Calculated properties

| Compound | Symmetry | Theory | Result |
|---|---|---|---|
| ZrP | Fm-3m | DFT (r2SCAN) | Allen-Dynes logarithmic average frequency ωln calculated with the r2SCAN functional 16.6 meV; defect-free London length λL with the r2SCAN functional 39 nm; clean-limit coherence length (r2SCAN) 108 nm; relative spread of the superconducting gap Δk across the Fermi surface in r2SCAN 62 %; r2SCAN-calculated λ × mean-squared phonon energy 333 meV² |
| Ni3Sn-type Ti₃In | - | DFT (r2SCAN) | Allen-Dynes logarithmic average frequency ωln calculated with the r2SCAN functional 19.2 meV; r2SCAN-calculated λ × mean-squared phonon energy 150 meV² |
| LiCa₂Si₂ | P4/mbm | DFT (r2SCAN) | Allen-Dynes logarithmic average frequency ωln calculated with the r2SCAN functional 19.9 meV; r2SCAN-calculated λ × mean-squared phonon energy 119 meV² |
| Pd₃Hg | I4/mmm | DFT (r2SCAN) | Allen-Dynes logarithmic average frequency ωln calculated with the r2SCAN functional 11.0 meV; λep⟨(ħω)²⟩ 29 meV² |
| Y₃Al₂Si₄ | P-6m2 | DFT (r2SCAN) | Allen-Dynes logarithmic average frequency ωln calculated with the r2SCAN functional 17.9 meV; defect-free London length λL with the r2SCAN functional 62 nm; clean-limit coherence length (r2SCAN) 123 nm; relative spread of the superconducting gap Δk across the Fermi surface in r2SCAN 51 %; r2SCAN-calculated λ × mean-squared phonon energy 408 meV² |
| Th₃ScPb₃Bi | R3m | DFT (r2SCAN) | Allen-Dynes logarithmic average frequency ωln calculated with the r2SCAN functional 10.7 meV; r2SCAN-calculated λ × mean-squared phonon energy 18 meV² |
| NaInPb6 | P-6m2 | DFT (r2SCAN) | Allen-Dynes logarithmic average frequency ωln calculated with the r2SCAN functional 4.7 meV; defect-free London length λL with the r2SCAN functional 60 nm; clean-limit coherence length (r2SCAN) 62 nm; relative spread of the superconducting gap Δk across the Fermi surface in r2SCAN 26 %; r2SCAN-calculated λ × mean-squared phonon energy 47 meV² |
| ThIr₂Ge₂ | P4/nmm | DFT (r2SCAN) | Allen-Dynes logarithmic average frequency ωln calculated with the r2SCAN functional 11.0 meV; defect-free London length λL with the r2SCAN functional 75 nm; clean-limit coherence length (r2SCAN) 54 nm; relative spread of the superconducting gap Δk across the Fermi surface in r2SCAN 47 %; r2SCAN-calculated λ × mean-squared phonon energy 163 meV² |
| ThBiSb | P4/nmm | DFT (r2SCAN) | Allen-Dynes logarithmic average frequency ωln calculated with the r2SCAN functional 9.8 meV; r2SCAN-calculated λ × mean-squared phonon energy 34 meV² |
| Pt₄PbSb₇ | R3 | DFT (r2SCAN) | Allen-Dynes logarithmic average frequency ωln calculated with the r2SCAN functional 11.9 meV; λep⟨(ħω)²⟩ 69 meV² |
| LiTiNbN₃ | Imm2 | DFT (r2SCAN) | Allen-Dynes logarithmic average frequency ωln calculated with the r2SCAN functional 29.3 meV; defect-free London length λL with the r2SCAN functional 63 nm; clean-limit coherence length (r2SCAN) 27 nm; relative spread of the superconducting gap Δk across the Fermi surface in r2SCAN 84 %; r2SCAN-calculated λ × mean-squared phonon energy 1300 meV²; depairing current density Jd of the defect-free crystal 96 MA/cm² |
| NaCl-type ZrAs | - | DFT (r2SCAN) | Allen-Dynes logarithmic average frequency ωln calculated with the r2SCAN functional 12.5 meV; defect-free London length λL with the r2SCAN functional 45 nm; clean-limit coherence length (r2SCAN) 72 nm; relative spread of the superconducting gap Δk across the Fermi surface in r2SCAN 68 %; r2SCAN-calculated λ × mean-squared phonon energy 196 meV² |
| La₂Pt | Pnma | DFT (r2SCAN) | Allen-Dynes logarithmic average frequency ωln calculated with the r2SCAN functional 6.2 meV; defect-free London length λL with the r2SCAN functional 95 nm; clean-limit coherence length (r2SCAN) 58 nm; relative spread of the superconducting gap Δk across the Fermi surface in r2SCAN 22 %; r2SCAN-calculated λ × mean-squared phonon energy 60 meV² |
| Li₂PtH₃ | Immm | DFT (r2SCAN) | Allen-Dynes logarithmic average frequency ωln calculated with the r2SCAN functional 38.9 meV; defect-free London length λL with the r2SCAN functional 39 nm; clean-limit coherence length (r2SCAN) 8770 nm; r2SCAN-calculated λ × mean-squared phonon energy 2205 meV²; thermodynamic critical magnetic field at 0 K 1 mT |
| Li₂Ti₄N₅ | P-3m1 | DFT (r2SCAN) | Allen-Dynes logarithmic average frequency ωln calculated with the r2SCAN functional 26.5 meV; defect-free London length λL with the r2SCAN functional 65 nm; clean-limit coherence length (r2SCAN) 18 nm; relative spread of the superconducting gap Δk across the Fermi surface in r2SCAN 23 %; r2SCAN-calculated λ × mean-squared phonon energy 1236 meV²; depairing current density Jd of the defect-free crystal 134 MA/cm² |
| BaPtSi₃ | I4mm | DFT (r2SCAN) | Allen-Dynes logarithmic average frequency ωln calculated with the r2SCAN functional 21.2 meV; defect-free London length λL with the r2SCAN functional 52 nm; clean-limit coherence length (r2SCAN) 287 nm; relative spread of the superconducting gap Δk across the Fermi surface in r2SCAN 48 %; r2SCAN-calculated λ × mean-squared phonon energy 356 meV² |
| Zr₄Ni₃CuPb₄ | P-43m | DFT (r2SCAN) | Allen-Dynes logarithmic average frequency ωln calculated with the r2SCAN functional 17.7 meV; λep⟨(ħω)²⟩ 74 meV² |